DFT results

Crystal; Space group; Functional; Result
C2 Cr1 Li1 O6; R-3; r2SCAN+U; "D_calc 3.29 g/cm^3; decomposition energy (negative if stable) -53 meV per atom"
Ba3RhZn3; Cmcm; r2SCAN; "D_calc 5.18 g/cm^3; decomposition energy (negative if stable) 36 meV per atom; cohesive energy per atom 2.55 eV atom⁻¹; N(E_F) 0.92 per eV per atom"
Tl2Ba2Ca3Cu4O12 (Tl-2234); -; r2SCAN; "D_calc 6.60 g/cm^3; decomposition energy (negative if stable) 5 meV per atom; cohesive energy per atom 4.60 eV atom⁻¹; N(E_F) 0.09 per eV per atom"
Cu3 Se2 Ta1 Te2; Cmm2; r2SCAN+rVV10; "D_calc 6.81 g/cm^3; decomposition energy (negative if stable) 2 meV per atom; cohesive energy per atom 4.32 eV atom⁻¹"
As1 Ge1 P1 Zn1; Cc; r2SCAN; "D_calc 4.79 g/cm^3; decomposition energy (negative if stable) 3 meV per atom; cohesive energy per atom 3.16 eV atom⁻¹"
Sm3Cu4Ge4; Immm; r2SCAN; "D_calc 8.27 g/cm^3; decomposition energy (negative if stable) -2 meV per atom; N(E_F) 0.20 per eV per atom"
Sr26MnO27 (strontium manganese oxide); Fm-3m; r2SCAN0; "D_calc 5.09 g/cm^3; decomposition energy (negative if stable) 18 meV per atom"
Rb2VO3 (rubidium vanadium oxide); Cmcm; r2SCAN+U; "D_calc 4.39 g/cm^3; decomposition energy (negative if stable) 20 meV per atom"
O32 P8 Sb7 Sc1; Cm; rev-vdW-DF2; "D_calc 4.26 g/cm^3; decomposition energy (negative if stable) 20 meV per atom"
Ba16Mn7VO32; Cm; r2SCANh; "D_calc 6.33 g/cm^3; decomposition energy (negative if stable) 32 meV per atom"
NiOsO4 (nickel osmium oxide); Cmmm; r2SCAN; "D_calc 8.51 g/cm^3; decomposition energy (negative if stable) -36 meV per atom; cohesive energy per atom 5.19 eV atom⁻¹; N(E_F) 0.29 per eV per atom"
YIr2Si (yttrium iridium silicide); P6_3/mmc; r2SCAN+rVV10; "D_calc 12.57 g/cm^3; decomposition energy (negative if stable) 43 meV per atom; cohesive energy per atom 7.13 eV atom⁻¹; N(E_F) 0.40 per eV per atom"
NaPaO3 (sodium protactinium oxide); Pm-3m; r2SCAN; "D_calc 6.18 g/cm^3; decomposition energy (negative if stable) 95 meV per atom; cohesive energy per atom 6.42 eV atom⁻¹"
Nd2MgSe4 (neodymium magnesium selenide); Fd-3m; r2SCAN+rVV10; "D_calc 4.98 g/cm^3; decomposition energy (negative if stable) 92 meV per atom"
Nb-In-Ga compound Nb7InGa24; P4/mmm; r2SCAN; "D_calc 7.86 g/cm^3; decomposition energy (negative if stable) 88 meV per atom; cohesive energy per atom 3.83 eV atom⁻¹; N(E_F) 0.27 per eV per atom"
La2MgNiO6 (lanthanum magnesium nickel oxide); R-3; r2SCAN+U+rVV10; "D_calc 6.72 g/cm^3; decomposition energy (negative if stable) -18 meV per atom"